Computed values

| Compound | Space group | System | Functional | Remark | Result |
|---|---|---|---|---|---|
| SrBiAsO5 | P-1, triclinic | chlorine on the oxygen site (site 5 of 5), on 1 of 30 sublattice sites | mBJ | - | net spin moment of the cell 1 μB; largest spin moment on one atom 0.326 μB |
| YCuSe2 | P3m1, trigonal | neutral hydrogen interstitial, 36 atoms per supercell | DD-RSH-CAM | - | net spin moment of the cell 1 μB; largest spin moment on one atom 0.535 μB |
| Ta2Nb3V2N7 | P3m1, trigonal | chlorine on the nitrogen site (site 4 of 7), 4.76% Cl-doped | GGA-PBEsol | doubtful | net spin moment of the cell 0.234 μB; largest spin moment on one atom 0.057 μB |
| NaCuMnSe2 | Cm | Pb substituting for Cu, 1 in 6 | r²SCAN | - | net spin moment of the cell 1 μB; largest spin moment on one atom 4.339 μB |
| BaMnGa3 | P4/mmm | Zn substituting for Ga, 1 in 18 | HSE | doubtful | net spin moment of the cell 0.000 μB; largest spin moment on one atom 3.228 μB |
| MnZnCr4S8 | F-43m, cubic | neutral zinc antisite on the chromium site, 28 atoms per supercell | PBEsol+U | doubtful: the moment doesn't fit the electron count, so bands are partly filled on this k-mesh | net spin moment of the cell 11.78 μB; largest spin moment on one atom 4.406 μB |
| GeNO2 | Pm, monoclinic | gallium on the germanium site (site 2 of 2), on 1 of 8 sublattice sites | r2SCAN+D3(BJ) | - | net spin moment of the cell 1 μB; largest spin moment on one atom 0.689 μB |
| monoclinic WO3 | P21/c | Mg substituting for W (site 1 of 2), 1 in 8 | DD-r2SCANH | - | net spin moment of the cell 4 μB; largest spin moment on one atom 0.955 μB |
| Sr3Bi2 | R-3, rhombohedral | tellurium on the bismuth site, 16.7% Te-doped | r²SCAN | doubtful: two programs disagree under PBEsol | net spin moment of the cell 0.998 μB |
| M'-type YTaO4 | - | sodium on the yttrium site, on 1 of 4 sublattice sites | r2SCAN+rVV10 | - | net spin moment of the cell 2 μB; largest spin moment on one atom 0.473 μB |
| Rb2Mn3Se4 | Ibam, orthorhombic | neutral manganese monovacancy (site 1 of 2), 36 atoms per supercell | optB88-vdW | not the ground state | net spin moment of the cell 53 μB; largest spin moment on one atom 4.448 μB |
| ordered Zr0.5Ti0.5Zn2 | F-43m, cubic | neutral zinc monovacancy, 24 atoms per supercell | r²SCAN | doubtful | net spin moment of the cell 10.05 μB |
| MgTe | R3m, rhombohedral | bismuth on the tellurium site (site 1 of 3), on 1 of 21 sublattice sites | r²SCAN | - | net spin moment of the cell 1 μB; largest spin moment on one atom 0.319 μB |
| Sr2ZrTiO6 | C2/m, monoclinic | neutral oxygen monovacancy (4-fold site), 30 atoms per supercell | GGA-PBEsol | doubtful: the moment doesn't fit the electron count, so bands are partly filled on this k-mesh | net spin moment of the cell 1.157 μB; largest spin moment on one atom 0.113 μB |
| GeSiO4 | P-421m | neutral Si vacancy, 24-atom cell | PBEsol+D3 | doubtful: the moment doesn't fit the electron count, so bands are partly filled on this k-mesh | net spin moment of the cell 3.645 μB; largest spin moment on one atom 0.379 μB |
| SrCa2WN4 | Pmn2_1, orthorhombic | potassium on the strontium site, on 1 of 4 sublattice sites | r2SCAN+D3(BJ) | - | net spin moment of the cell 1 μB; largest spin moment on one atom 0.171 μB |
| SiAs2 | - | neutral arsenic monovacancy (site 3 of 4) in a sheet, 48 atoms per supercell | LDA | - | net spin moment of the cell 0.999 μB; largest spin moment on one atom 0.304 μB |
| beta-AgAlO2 | - | ruthenium on the silver site, on 1 of 8 sublattice sites | GGA-PBEsol | doubtful: the moment doesn't fit the electron count, so bands are partly filled on this k-mesh | net spin moment of the cell 3.59 μB; largest spin moment on one atom 2.413 μB |
| zinc-blende AlN | - | manganese on the aluminum site, on 1 of 27 sublattice sites | TASK | - | net spin moment of the cell 4 μB; largest spin moment on one atom 3.801 μB |
| kesterite Cu2ZnGeTe4 | - | chromium on the copper site (site 2 of 2), on 1 of 8 sublattice sites | optPBE-vdW | doubtful: the moment doesn't fit the electron count, so bands are partly filled on this k-mesh | net spin moment of the cell 4.629 μB; largest spin moment on one atom 3.739 μB |
| Y2C3N6 | C2/m, monoclinic | manganese on the yttrium site, 12.5% Mn-doped | r²SCAN | - | net spin moment of the cell 4 μB; largest spin moment on one atom 3.712 μB |
| KMgH9C2O10 | P-1, triclinic | neutral hydrogen monovacancy (site 1 of 5), 46 atoms per supercell | GGA-PBEsol | - | net spin moment of the cell 1 μB; largest spin moment on one atom 0.220 μB |
| InRhF6 | R-3, rhombohedral | cobalt on the rhodium site, on 1 of 4 sublattice sites | GGA-PBEsol | - | net spin moment of the cell 4 μB; largest spin moment on one atom 2.924 μB |
| VSn3S4Se4 | P2/m | Bi substituting for S (next to 3 Sn), 1 in 8 | HSE06+D3(BJ) | - | net spin moment of the cell 2.889 μB; largest spin moment on one atom 1.765 μB |
| CaMg5As4 | P-3m1 | In substituting for Mg (site 1 of 3), 1 in 35 | r2SCAN+D4 | doubtful: the moment doesn't fit the electron count, so bands are partly filled on this k-mesh | net spin moment of the cell 0.598 μB; largest spin moment on one atom 0.155 μB |
| Co2As2O7 | P1, triclinic | neutral fluorine interstitial, 33 atoms per supercell | GGA-PBEsol | not the ground state | net spin moment of the cell 19 μB; largest spin moment on one atom 2.664 μB |
| Sr2MgMoO6 | P-1, triclinic | hydrogen on the oxygen site (site 1 of 3), on 1 of 24 sublattice sites | GGA-PBEsol | doubtful | net spin moment of the cell 0.315 μB; largest spin moment on one atom 0.059 μB |
| Mg2CdHgTe4 | I-4, tetragonal | bismuth on the tellurium site, on 1 of 16 sublattice sites | GGA-PBEsol | doubtful | net spin moment of the cell 1 μB; largest spin moment on one atom 0.244 μB |
| LiFeO3 | R-3, rhombohedral | neutral hydrogen interstitial, 40 atoms per supercell | r²SCAN | - | net spin moment of the cell 1 μB; largest spin moment on one atom 2.508 μB |
| RbZn4P3 | R-3m, rhombohedral | neutral phosphorus monovacancy (4-fold site), 32 atoms per supercell | GAM | doubtful: the moment doesn't fit the electron count, so bands are partly filled on this k-mesh | net spin moment of the cell 0.556 μB; largest spin moment on one atom 0.064 μB |
| K4Ta3NbO12 | Im-3m, cubic | tungsten on the tantalum site, on 1 of 6 sublattice sites | GGA-PBEsol | doubtful | net spin moment of the cell 0.326 μB; largest spin moment on one atom 0.048 μB |
| GaAl3P2As2 | R3m, rhombohedral | neutral gallium monovacancy, 32 atoms per supercell | PBEsol+SOC | doubtful: the moment doesn't fit the electron count, so bands are partly filled on this k-mesh | net spin moment of the cell 0.636 μB; largest spin moment on one atom 0.168 μB; largest orbital moment on one atom, in size 0.001 μB |